Formula & Symmetry & System & Functional & Remark & Result \\
\hline
ordered BaSn$_{0.25}$Ge$_{0.75}$O$_3$ & P1 & -2% biaxial strain parallel to (001) & DFT-PBEsol & doubtful: two programs disagree under PBEsol & energy relative to the unstrained cell 5.077 meV/atom \\
Fe2AlB2 & Cmmm & +1.2% uniaxial strain along [100] & CHGNet 0.3.0 (machine-learned potential) & - & energy relative to the unstrained cell 0.620 meV/atom; uniaxial stress, positive in tension 1.755 GPa \\
PuSe$_2$ & P4/nmm & +1.5% (001) biaxial strain, out-of-plane dimension fixed & MACE-MPA-0 (machine-learned potential) & - & energy relative to the unstrained cell 5.610 meV/atom; mean in-plane stress, positive in tension 2.495 GPa \\
AlO$_3$Ti & Pnma & [010] axis strained uniaxially by -3% & SevenNet-0 (machine-learned potential) & - & energy relative to the unstrained cell 4.162 meV/atom; uniaxial stress, positive in tension -4.983 GPa \\
ordered Zn$_{0.5}$Hg$_{0.5}$S$_{0.25}$Se$_{0.75}$ & P3m1 & +0.8% biaxial strain parallel to (0001) & DFT-r2SCAN & - & energy relative to the unstrained cell 0.947 meV/atom; mean in-plane stress, positive in tension 0.759 GPa \\
Cu4ZnHgGe2S2Se6 & Cm & +3% biaxial strain in the (001) plane & GAM & - & energy relative to the unstrained cell 10.96 meV/atom; mean in-plane stress, positive in tension 2.506 GPa \\
AlGa$_4$NP$_4$ & R3m & -4.5% biaxial strain parallel to (0001) & GFN1-xTB (tight binding) & - & energy relative to the unstrained cell 45.16 meV/atom; mean in-plane stress, positive in tension -8.400 GPa \\
Cd$_6$S$_2$SeTe$_3$ & P3m1 & [0001] axis strained uniaxially by +1% & DFT-PBEsol & - & energy relative to the unstrained cell 0.473 meV/atom; uniaxial stress, positive in tension 0.557 GPa \\
W & Pm$\bar{3}$n & [110] axis strained uniaxially by -1.5% & MS1 & - & energy relative to the unstrained cell 4.035 meV/atom; uniaxial stress, positive in tension -5.218 GPa \\
chalcopyrite As$_2$CdSn & - & -1.5% biaxial strain parallel to (001) & DFT-r2SCAN & - & energy relative to the unstrained cell 3.064 meV/atom; mean in-plane stress, positive in tension -1.089 GPa \\
hexagonal WO3 & P6/mmm & -1% biaxial strain in the (11-20) plane & DFT-PBEsol & - & energy relative to the unstrained cell 5.217 meV/atom; mean in-plane stress, positive in tension -5.261 GPa \\
Sb4TeSe3Cl4 & P3m1 & -0.8% biaxial strain in the (0001) plane & MACE-MPA-0+D3(BJ) (machine-learned potential) & - & energy relative to the unstrained cell 0.707 meV/atom; mean in-plane stress, positive in tension -0.475 GPa \\